DFT results

r2SCAN+rVV10 and r2SCAN predicts that In₄Se₃S [P6₃mc] has a strongest Raman line of 125 cm-1, a strongest Raman line percent of area of 66, a strongest Raman line efficiency of 6700 ×10⁻⁹ per cm per sr, a total Raman efficiency of 10000 ×10⁻⁹ per cm per sr and a mean electronic permittivity of 6.93.

HSE06 with spin–orbit coupling gives n-type carriers in SnSO₄ (stannous sulfate) [Pnma] a highest power factor over relaxation time (with a coefficient of at least 100 microvolt per K, 300 K) of 8.9 ×10¹⁰ W/(m K² s).

DFT (r2SCAN) predicts that Nd₄O₄Se₃ [Amm2] has a mean longitudinal polar phonon of 34 meV.

HSE06 with spin–orbit coupling gives n-type carriers in Sr₄AsNTe [Cmcm] a Seebeck coefficient at 900 K (doping 1e+18 per cm³) of -510 μV/K, a Seebeck coefficient at 900 K (doping 1e+19 per cm³) of -317 μV/K and a Seebeck coefficient at 900 K (doping 1e+20 per cm³) of -140 μV/K.

r2SCAN+U predicts that MnSc₂SnO₆ [R3] (absolute temperature 600 K) has a frequency below which heat is carried (50%) of 70 cm-1 and a frequency below which heat is carried (90%) of 168 cm-1.

r2SCAN with spin–orbit coupling gives RbCuO [I4/mmm] (remark: The undoped crystal's own electrons and holes change the coefficient by 10 μV/K or more up to 10¹⁸ per cm³ at 900 K, and the second set's often at heavier doping and lower temperature too. Those values hang on the gap, and on giving electrons and holes the same relaxation time. r2SCAN usually makes a gap too narrow; The holes are so heavy that they may hop rather than move in bands, which the calculation assumes) a undoped Seebeck coefficient (a, 900 K) of -902 μV/K and a undoped Seebeck coefficient (c, 900 K) of -25 μV/K.

r2SCAN+U predicts that Cr₂UO₆ [P-31m] has a rms displacement along one axis at 0 K (Cr) of 0.036 Å, a rms displacement along one axis at 0 K (U) of 0.024 Å and a rms displacement along one axis at 0 K (O) of 0.054 Å.

r2SCAN+rVV10 gives Ba₆SbP₃ [P2₁/m] a rms displacement along one axis at 298 K (Ba) of 0.127 Å, a rms displacement along one axis at 298 K (Sb) of 0.121 Å and a rms displacement along one axis at 298 K (P) of 0.131 Å.

DFT (r2SCAN) gives Na₂CaV₄O₁₂ [P4/nbm] (absolute temperature 300 K) a median free path (heat carriers) of 12 nm, a median speed (heat carriers) of 2.7 km/s and a median lifetime (heat carriers) of 4.5 ps.

DFT (r2SCAN) gives ReGaSi [P4/nmm] (absolute temperature 300 K) a lattice thermal conductivity (a) of 17 W/(m K), a lattice thermal conductivity (b) of 17 W/(m K) and a lattice thermal conductivity (c) of 11 W/(m K).

r2SCAN with spin–orbit coupling gives electrons in CsCl-type RbBr [Pm-3m] a highest power factor over relaxation time (300 K) of 2.4 ×10¹⁰ W/(m K² s), a highest power factor over relaxation time (600 K) of 6.5 ×10¹⁰ W/(m K² s) and a highest power factor over relaxation time (900 K) of 12 ×10¹⁰ W/(m K² s).

r2SCAN+rVV10 predicts that MoO₂F₂ (molybdenum difluoride dioxide) [Cmcm] (absolute temperature 300 K) has a median free path (heat carriers) of 6.0 nm, a median speed (heat carriers) of 2.6 km/s and a median lifetime (heat carriers) of 1.6 ps.

DFT (r2SCAN) predicts that SrMg2Ga2N4 [Cm] has a refractive indices for light polarised (at θ = 7° from z and φ = 180° from x) of 2.318, a refractive indices for light polarised (along b) of 2.338 and a refractive indices for light polarised (at θ = 83° from z and φ = 0° from x) of 2.360.

DFT (r2SCAN) predicts that tetragonal LaOF [P4/nmm] has a percent change of axes for 1 percent of volume (a) of 0.32 and a percent change of axes for 1 percent of volume (c) of 0.37.

DFT (r2SCAN) gives BaMoO3(SeO3) [P21/c] a rms displacement along one axis at 298 K (Ba) of 0.106 Å, a rms displacement along one axis at 298 K (Mo) of 0.085 Å, a rms displacement along one axis at 298 K (Se) of 0.088 Å and a rms displacement along one axis at 298 K (O) of 0.116 Å.

r2SCAN+U gives Zn₄MnO₅ [P3m1] (absolute temperature 300 K) a lattice thermal conductivity within one 100 nm grain (a) of 16 W/(m K), a lattice thermal conductivity within one 100 nm grain (b) of 16 W/(m K) and a lattice thermal conductivity within one 100 nm grain (c) of 9.9 W/(m K).